Calculated properties

Compound & Symmetry & Method & Remark & Energy of mixing from InN and AlN in the F-43m structure [meV/atom] \\
\hline
ordered Al0.25In0.75N & P-43m, cubic & LDA & doubtful: it includes the strain energy of another functional's geometry & 30.42 \\
ordered Al0.5In0.5N & P-4m2, tetragonal & PW91 & doubtful: it includes the strain energy of another functional's geometry & 61.75 \\